Ge$_2$BiSb$_3$Te$_8$ (space group Pm), under +4.5% shear between [100] and [010]
functional: r2SCAN
average nearest-neighbour interatomic distance: 2.849 Å
minimum distance from Te to its nearest neighbors: 2.710 Å
longest center-to-vertex distance in the Te coordination polyhedron: 3.887 Å

ordered Hf$_{0.5}$Ti$_{0.5}$O$_2$ (space group Pmmm), under +4.5% shear between [100] and [001]
functional: PBEsol
average nearest-neighbour interatomic distance: 1.987 Å
minimum distance from Hf to its nearest neighbors: 2.017 Å
longest center-to-vertex distance in the Hf coordination polyhedron: 2.082 Å

CeTi (space group R$\bar{3}$m), constrained to the CeHf lattice
functional: PBEsol
average nearest-neighbour interatomic distance: 3.171 Å
average nearest-neighbor distance at the 12-coordinate Ti site: 3.212 Å

ordered PbHf$_{0.5}$Ti$_{0.5}$O$_3$ (space group Pmm2), uniaxial strain ∥ [010]: +1.5%, transverse dimensions constant
functional: PBE
average nearest-neighbour interatomic distance: 2.060 Å
minimum distance from Ti to its nearest neighbors: 1.760 Å
longest center-to-vertex distance in the Ti coordination polyhedron: 2.060 Å

MoReC$_2$Se$_2$ (space group P2/m), constrained to the MoCrC$_2$Se$_2$ lattice
functional: LDA
average nearest-neighbour interatomic distance: 2.115 Å
average nearest-neighbor distance at the 2-coordinate Re site: 1.929 Å

ordered Ge$_{0.25}$Si$_{0.75}$O$_2$ (space group C2), under biaxial strain of -2.25% in the (001) plane, other dimensions fixed
functional: PBEsol
average nearest-neighbour interatomic distance: 1.634 Å
minimum distance from O to its nearest neighbors: 1.620 Å
longest center-to-vertex distance in the O coordination polyhedron: 1.743 Å

ZrPtS2Te2, sheet
functional: PBEsol
average nearest-neighbour interatomic distance: 2.514 Å
separation of the outermost nuclei along the surface normal: 3.366 Å
unit-cell edge length a: 3.739 Å
cell parameter along the b axis: 6.127 Å
average nearest-neighbor distance at the 3-coordinate Zr site: 2.494 Å

WAs (space group I4$_1$md), constrained to the TaAs lattice
functional: r2SCAN
average nearest-neighbour interatomic distance: 2.617 Å
average nearest-neighbor distance at the 6-coordinate W site: 2.618 Å